formula & space group & theory & formation energy [eV/atom] & measured \\
\hline
Li$_3$Pd$_2$CuH$_9$ & P$\bar{3}$m1, #164 & DFT (r2SCAN) & -0.23 & - \\
MgCdSb$_2$ & P2$_1$/c, #14 & r2SCANh & -0.27 & - \\
SrTa2O6 & C2/m & hybrid DFT (HSE06) & -3.09 & - \\
CsMgBi & P2$_1$3, #198 & DFT (r2SCAN) & -0.48 & - \\
MgVO$_3$ & Pnma, #62 & r2SCAN+U & -2.67 & - \\
Pd$_4$Cu$_5$Ge & P$\bar{1}$, #2 & DFT (r2SCAN) & -0.21 & - \\
GdMnNi2Sb2 & I-42d & DFT (r2SCAN) & -0.56 & - \\
As$_3$Te$_2$ & R$\bar{3}$m, #166 & optB86b-vdW & 0.09 & - \\
Ca$_3$Mn$_2$W$_2$O$_{12}$ & P1, #1 & r2SCAN+U & -2.61 & - \\
Ni$_2$Be$_3$Si & R$\bar{3}$m, #166 & DFT (r2SCAN) & -0.35 & - \\
Nb$_5$TcNi$_2$B$_6$ & Cm, #8 & DFT (r2SCAN) & -0.69 & - \\
K$_2$Hg$_2$Cd$_4$TeSe$_6$ & P4$_2$nm, #102 & hybrid DFT (HSE06) & -0.75 & - \\
InCrS$_3$ & R3c, #161 & DFT (r2SCAN) & -0.86 & - \\
LiCaPdAgSb₂ & R3m, #160 & DFT-PBEsol & -0.54 & - \\
Pt$_4$Cu$_3$Ge & I4/mmm, #139 & DFT (r2SCAN) & -0.27 & - \\
KSr2Ta3O9 & P-3m1 & DFT (r2SCAN) & -3.11 & - \\
Co$_3$SnGe$_2$ & P6/mmm, #191 & DFT (r2SCAN) & -0.06 & - \\
Y$_2$S$_3$ & Pnma, #62 & r2SCAN+rVV10 & -2.42 & Y2S3 (P21/m): formation enthalpy -1180 kJ/mol, or -2.446 eV/atom (298 K) \\
CoNi4Be8 & I4/mmm & DFT (r2SCAN) & -0.33 & - \\
Sc2SnSe6 & P-31m & r2SCAN+rVV10 & -1.04 & - \\
LiNi$_3$O$_4$ & Pm$\bar{3}$m, #221 & DFT (r2SCAN) & -1.29 & - \\
Cs$_6$Rb$_2$HfSnO$_8$ & Pc, #7 & DFT (r2SCAN) & -1.93 & - \\
InSn$_2$Br$_5$ & I4/mcm, #140 & r2SCAN+rVV10 & -0.81 & - \\
HfBe$_2$ & P6/mmm, #191 & DFT (r2SCAN) & -0.20 & - \\
KNaTa$_2$O$_6$ & R3, #146 & r2SCAN+rVV10 & -2.94 & - \\
Ag$_2$HgAl$_2$ & I4/mmm, #139 & r2SCAN+rVV10 & 0.03 & - \\
Mg$_6$SnS$_8$ & Fm$\bar{3}$m, #225 & hybrid DFT (HSE06) & -1.36 & - \\
Li$_4$Ag$_2$Te$_3$ & P$\bar{3}$m1, #164 & r2SCAN+D4 & -0.81 & - \\
Mg$_6$B$_2$N & P$\bar{3}$m1, #164 & DFT (r2SCAN) & -0.27 & - \\
SrCa$_2$ & Immm, #71 & DFT (r2SCAN) & 0.02 & - \\
TiCr$_2$SiB$_4$ & Pmmm, #47 & DFT (r2SCAN) & -0.57 & - \\
Gd$_2$CuTiO$_6$ & P2$_1$/m, #11 & r2SCAN+U & -3.10 & - \\